DFT results

With DFT (r2SCAN), we obtain for the (111) face of cubic Laves phase GdRh2 (top layer a half layer of Gd, then 3 Rh) an electron work function of 3.00 eV.
With hybrid DFT (HSE06), we obtain for the (100) surface of double perovskite Ba2ScNbO6 in Fm-3m (ending in ScNbO4 over Ba2O2, from the bulk band edges) an ionization potential of 6.83 eV.
With r²SCAN with HSE06 band edges, we obtain for a manganese atom occupying a gallium lattice site (Mn_Ga) in luzonite-type Ga3AlAs4 a number of unpaired electrons in the 0 charge state of 4 and a number of unpaired electrons in the -1 charge state of 5.
Calculations on the (001) face of Mn2Ni4GaAl in P4/mmm, No. 123 (top layer a half layer of MnGa, then 2 Ni) with DFT (r2SCAN) yield an on-site magnetic moment μ of the outermost Mn atoms of 4.03 Bohr magnetons and an on-site magnetic moment μ of the outermost Ni atoms of 0.56 Bohr magnetons.
Calculations on the (11-1) face of CuGaTeSe in Cc, No. 9 (top layer Se, then Ga, from the bulk band edges) with hybrid DFT (HSE06) yield an electron affinity of 4.08 eV.
Calculations on Al on Sn's site in Cu2CdSnTe2S2 in Fmm2 (in the growth that favours it most) with r²SCAN+rVV10 with HSE06 band edges yield a defect formation enthalpy with the Fermi energy at midgap of 0.76 eV.
With r²SCAN with HSE06 band edges, we obtain for interstitial N in In2(CN2)3 in R-3c (in equilibrium with the phases into which the crystal would decompose) (remark: further charges may be stable) a formation energy (charge +3, Fermi level at VBM) of 1.47 eV, a formation energy (charge +2, Fermi level at VBM) of 1.83 eV, a formation energy (charge +1, Fermi level at VBM) of 2.67 eV, a formation energy (charge 0, Fermi level at VBM) of 3.59 eV, a formation energy (charge -1, Fermi level at VBM) of 5.70 eV and a formation energy (charge -3, Fermi level at VBM) of 11.94 eV.
With r²SCAN+rVV10, we obtain for TaSe in R-3m, No. 166 an area-normalized exfoliation energy of 24.2 meV/Å², an exfoliation energy E_exf of 58 meV per atom, a monolayer density of states at the Fermi level of 0.35 per eV per atom, a Φ_monolayer of 4.94 eV and a layer thickness between outermost atomic planes of 5.61 Å.